compound	system	method	result
the gas-phase ligand exchange Rh(hfac)(CO)2 + Si2H6 → RhH(CO)2 + CF3C(O)CHC(CF3)OSiH2SiH3	hfac: hexafluoroacetylacetonate	ωB97X-D3(BJ)	r(Rh–H) for the bond formed in the first product 1.52 angstrom; Mayer bond order of the first product's new rhodium–hydrogen bond 0.92; q_Rh (Hirshfeld, product 1) 0.08 e; length of the new silicon–oxygen bond in the second reaction product 1.71 angstrom; Mayer bond order (MBO) of the newly formed Si–O bond in the second product 0.97; Hirshfeld charge of the reaction-site Si atom in the second product 0.30 e
gas-phase insertion pathway from RhH(CO)4 + SiCl2 to Rh(SiHCl2)(CO)4	-	ωB97X-D3(BJ)	Rh···H separation in the product after cleavage of this bond 3.26 angstrom; Rh–H Mayer bond order in the product (broken bond) 0.02; d(Rh–Si) of the new bond in the product 2.35 angstrom; MBO of the newly formed Rh–Si bond in the product 0.82; d(Si–H) of the new bond in the product 1.48 angstrom; MBO of the newly formed Si–H bond in the product 0.94
gas-phase ligand-exchange reaction RhH(CO)4 + SiH3N(CH3)2 → Rh(N(CH3)2)(CO)4 + SiH4	-	ωB97X-D3(BJ)	Rh–H bond distance (reacting bond, first reactant) 1.58 angstrom; Mayer bond order of the reacting Rh-H bond in the first reactant 0.78; q(Rh) (Hirshfeld, reactant 1) 0.16 e; d(Si–N) of the reacting bond in the second reactant 1.72 angstrom; Mayer's bond order for the reacting silicon-nitrogen bond in the second-listed reactant 1.11; silicon partial charge in reactant 2 (Hirshfeld scheme) 0.34 e